{"compound": "AgBiBr6Rb", "space_group": "C2, #5", "method": "r²SCAN+rVV10", "net spin moment [μB per atom]": 0.00}
{"compound": "AlCo4Hf", "space_group": "F-43m, #216", "method": "r2SCAN", "perceptual lightness L*": 78, "color coordinate a*": 2, "b* coordinate in CIELAB colour space": 1, "C*": 2}